formula	symmetry	case	functional	electron affinity [eV]
zinc-blende Si₀.₅Ge₀.₅	-	(110) facet, 13.7 Å film, hydrogen-capped	LDA	3.7
gallium oxide (Ga₂O₃)	-	(100)-oriented film, about 12 Å thick, with Al for the outermost Ga	PBEsol	4.2
ordered Sn₀.₅Ge₀.₅	Pmm2	(100) facet, 6.6 Å film, hydrogen-capped	PBE	3.8
AgInSTe	R3m	(11-20) surface, 4.0 Å film	PBE	3.2
sodium silver chloride (Na₂Ag₃Cl₅)	C2/m	(010) facet, 3.9 Å film	r2SCAN	2.6
ordered Mg₀.₅Zn₀.₅O	Cm	(010) facet, 5.0 Å film	PBE	3.5
CdHgS2	Pca21	(100) surface, 10.8 Å film	r2SCAN	4.6
silver bismuth sulfide (AgBiS)	Pnma	(010) facet, 6.6 Å film	PBEsol	4.4
As₂Se₃	C2/m	2D slab, 1 layer	revPBE+D3(BJ)	4.2
WSeTe	P3̄m1	2D slab, 4 layers	r2SCAN	3.2
cristobalite-like GeSe2	I-42d	(110) surface, 8.1 Å film	LDA	4.8
chalcopyrite AgGaTe₂	-	(110) facet, 4.5 Å film	PBEsol	3.8